At the a symmetry test for piezoelectricity level, rhombohedral NaAsF6 (space group R-3) shows a magnitude of the longitudinal piezoelectric coefficient d_33 along c of 0.0 pC/N, a maximum electromechanical coupling coefficient k_t² of 0.0 %, a maximum longitudinal piezoelectric coefficient d_33 of 0.0 pC/N, a maximum longitudinal piezoelectric stress coefficient of 0.00 C/m2, a highest e31,f of a substrate-clamped film of 0.00 C/m2 and a maximum longitudinal piezoelectric voltage coefficient of 0 mV m/N.